ABC-type thermal Ir ALD on Ir(100) (A = Ir(cod)Cp, B = O3, C = H2), doses: 10 Pa for 2 s then 100 Pa for 10 s then 100 Pa for 10 s, with 5 s purges, cod: 1,5-cyclooctadiene by a mean-field microkinetic model on RPBE//rev-vdW-DF2 (worse than guessing on published processes) (remark: this model missed its lab check; the model has no sink for the precursor's carbon, so any that stays limits growth; etching; that may be false, as this functional puts deposition too far uphill; etching may be this functional's error) -> net growth per cycle (GPC) of Ir at 100 °C -1500 atoms/nm², net growth per cycle (GPC) of Ir at 200 °C -1.5e+07 atoms/nm², net growth per cycle (GPC) of Ir at 300 °C -1.2e+07 atoms/nm², net growth per cycle (GPC) of Ir at 400 °C -1e+07 atoms/nm²